Simulation summary

crystal & space group & method & bulk modulus [GPa] \\
\hline
Sn$_{3}$C$_{2}$Ge & No. 156 & PET-OMAD-S (machine-learned potential) & 89 \\
YHF2 & P4/mmm & SevenNet-l3i5 (machine-learned potential) & 74 \\